Computed values

tetragonal PdAu4Ag4 [I4/mmm, #139] / r²SCAN / density of states N(E) averaged over approximately E_F ± 0.2 eV 0.236 states/eV per atom
Bi3SbSe8 [P1] / MS-PBEl (remark: doubtful: it includes the strain energy of another functional's geometry) / enthalpy of formation -0.2 eV/atom